Computed values

free-standing (110) slab of monoclinic (P21/c) HfO2 with 8 cation layers, 38 Å² surface cell, 1 H2O added to each of the top and bottom faces | r²SCAN on r²SCAN+rVV10 geometries (remark: the same calculation in r2SCAN+rVV10 missed its lab check) | surface energy (mean of both faces, relative to the crystal and free H2O at 0 K) 0.82 J/m² | energy change from the bare film (per H2O taken up, negative if favorable) -1.994 eV
a free-standing (001) film of 4 cation layers cut from monoclinic (P21/c) ZrO2, with 2 × (O replaced by 2 F) on each face per 27 Å² cell | r²SCAN on r²SCAN+rVV10 geometries (remark: not checked against measurements) | surface energy (mean of both faces, relative to the crystal and free HF and H2O at 0 K) -1.10 J/m² | energy relative to the bulk monoclinic (P21/c) phase and free HF and H2O at 0 K -460.7 meV per cation | energy change from the bare film (per O replaced by 2 F, taking up HF and giving off H2O, negative if favorable) -2.222 eV | magnitude of the difference between its faces' vacuum levels 0.01 eV
free-standing (011) slab of polar orthorhombic (Pca21) Hf0.5Zr0.5O2 with 4 cation layers, spontaneous polarization along c, Hf/Zr/Hf/Zr plane sequence, 3 H2O/37 Å² adsorbed on each face, 1 H⁺/37 Å² shifted from the + face to the − face | r²SCAN+rVV10 (remark: not checked against measurements) | surface energy (mean of both faces, relative to the crystal and free H2O at 0 K) -0.09 J/m² | energy relative to the bulk monoclinic (P21/c) phase and free H2O at 0 K -13.3 meV per cation | energy of the crystal that it was cut from relative to the bulk monoclinic (P21/c) phase 38.7 meV per cation | energy change from the bare film (per cell, taking up H2O, negative if favorable) -9.884 eV